First-principles data

When an O atom (bonded to 2 In, 1 Ga and 1 Zn; 3.57 Å from the defect) at interstitial H (charge -1; as a hydroxyl; nearest metals Ga at 2.6 Å, Ga at 2.6 Å, Zn at 3.1 Å, Zn at 3.1 Å and Zn at 3.2 Å) in amorphous InGaZnO4 (cooled at 3 K/ps) is calculated with r2SCAN meta-GGA (remark: not checked against measurements; a learned potential made the glass; metals trap two of the electrons, and in HSE06 such forms are almost never as stable as charge +1; includes a lasting rearrangement of the glass; without the cell's charged background, about 0.2 eV higher per unit of positive charge; with the core hole its sign may differ), the initial-state O 1s binding-energy shift (relative to its element's mean in the defect-free film) is -0.40 eV and the initial-state O 1s binding-energy shift (relative to the same atom without the defect) is -0.01 eV.

We ran r²SCAN+rVV10 on one CO2 molecule in porous organosilicate glass (SiCOH) with two methyl groups to three Si (modelled as Si27C18O45H54) (remark: not checked against measurements; the glass is a bond-switching model; in some cells the gas only turns or shifts at the saddle, or the top is approximate, as no saddle converged, or a lower path may be missing, or one of the path's saddles is unconfirmed, so the barrier may be too low) and found that its barrier to permeation (highest point of the easiest path through the glass, relative to the free gas, median over 5 cells) is -0.20 eV, its barrier to permeation with zero-point energy (highest point of the easiest path through the glass, relative to the free gas, median over 5 cells) is -0.19 eV, its barrier to diffusion (highest point of the easiest path through the glass, relative to the lowest site, median over 5 cells) is 0.21 eV and its barrier to diffusion with zero-point energy (highest point of the easiest path through the glass, relative to the lowest site, median over 5 cells) is 0.21 eV.